Simulation summary

amorphous InGaZnO4 of low density (5.24 g/cm³), O atom (bonded to 3 In and 1 Ga; 3.31 Å from the defect) at interstitial H (charge +1; as a hydroxyl; nearest metals In at 2.4 Å, In at 2.6 Å, Ga at 2.9 Å, Ga at 3.0 Å and Zn at 3.2 Å) by r2SCAN (remark: not checked against measurements; a learned potential made the glass; without the cell's charged background, about 0.2 eV higher per unit of positive charge; with the core hole its sign may differ) => initial-state O 1s core-level binding energy shift relative to the O average in the defect-free film 0.20 eV, initial-state contribution to the O 1s binding energy shift, referenced to the same atom with no defect present 0.08 eV